First-principles data

Formula	Symmetry	Case	Method	Remark	Result	measured
PdNi<sub>3</sub>Si<sub>4</sub>	No. 6	-	GGA-PBEsol	-	lattice parameter along the a axis 5.220 Å; unit cell dimension b 3.380 Å; c-axis length 5.674 Å	-
Ga<sub>3</sub>AlP<sub>2</sub>As<sub>2</sub>	No. 156	v<sub>Ga</sub><sup>0</sup> (site 3 of 3), 32-atom host supercell	PBE+D3	doubtful: the moment doesn't fit the electron count, so bands are partly filled on this k-mesh	computed largest energy gap near the Fermi level 0.930 eV; computed energy gap between occupied and unoccupied states 0.000 eV	-
LiGa	No. 227	v<sub>Ga</sub><sup>0</sup>, 32-atom host supercell	rev-vdW-DF2	-	DOS within ~0.4 eV of E<sub>F</sub> 0.159 states/eV per atom	-
Mg<sub>4</sub>SnSi<sub>3</sub>N<sub>8</sub>	No. 160	-	GGA-PBE	-	C<sub>44</sub> 52.15 GPa; maximum zone-centre phonon frequency ω<sub>max</sub> of the modelled cell 969.6 cm-1; mixing energy relative to MgSnN<sub>2</sub> and MgSiN<sub>2</sub> in the R3m structure 16.78 meV atom⁻¹; Poisson's ratio (Voigt–Reuss–Hill average) 0.282; longitudinal acoustic velocity (polycrystalline average) 7.935 km s⁻¹; transverse elastic wave velocity in the polycrystal 4.373 km s⁻¹	-
BeGeAs<sub>2</sub>	No. 160	(11-20) surface, 7.7 Å thick film	GGA-PBEsol	-	CBM depth below vacuum 4.70 eV	-
Ag3Sb	Pmm2	Zn substituting for Ag (site 2 of 3), under -0.5% of biaxial strain in the (001) plane, 8.33% Zn	PBE+D4	-	DOS within ~0.4 eV of E<sub>F</sub> 0.289 states/eV per atom	-
TiAl<sub>4</sub>	No. 166	(11-20) surface, 8.8 Å thick film	r²SCAN	-	DOS within ~0.2 eV of E<sub>F</sub> 0.613 states/eV per atom	-
Fe<sub>2</sub>Co<sub>3</sub>	No. 139	Zn<sub>Fe</sub>, Zn doping level: 10%	GGA-PBE	-	DOS within ~0.4 eV of E<sub>F</sub> 0.785 states/eV per atom; spin polarisation in the vicinity of the Fermi level -57.38 %; total spin moment m<sub>s</sub> of the cell 49 Bohr magnetons; largest on-site spin moment 2.720 Bohr magnetons	-
quartz (SiO<sub>2</sub>)	No. 154	(0001) surface, 7.3 Å thick film	HSE	-	E<sub>vac</sub> − E<sub>VBM</sub> 9.68 eV	SiO2 (amorphous): ionisation energy = 9.4 eV
Cs<sub>2</sub>AgGaCl<sub>6</sub>	No. 164	-	MACE-MPA-0 (machine-learned potential)	-	min. optical phonon freq. at Γ (imag. as negative) 31.00 cm-1	-
hexagonal NbSi<sub>2</sub>	-	(0001) surface, 10.9 Å thick film	GGA-PBE	-	work function φ 4.20 eV	NbSi2 (P6222): work function = 4.19 eV (298 K)
Si<sub>4</sub>H	-	2D sheet	HSE06@PBE	-	computed minimum direct band gap 2.461 eV	-